Calculated properties

With transition-state theory on r2SCAN+rVV10 (no better than guessing on published processes), we obtain for the initial uptake of Mo(CO)6 after the inhibitor HCOOH (100 Pa; a layer with a one-molecule gap in each cell wherever it stays) on bare Mo(110) versus amorphous Si3N4 with surface densities of 4.3 nm⁻² NH2 and 4.3 nm⁻² NH (precursor partial pressure 10 Pa) (remark: this method missed its lab check on sticking probabilities; first steps on ideal surfaces, not a film's selectivity; one patch of a glass that a learned potential made; the slab has a lower form; this approach missed its lab check on selectivity) a log10 of the uptake rate ratio of Mo(110) to Si3N4 at 150 °C of -2.9 and a log10 of the uptake rate ratio of Mo(110) to Si3N4 at 250 °C of -2.9.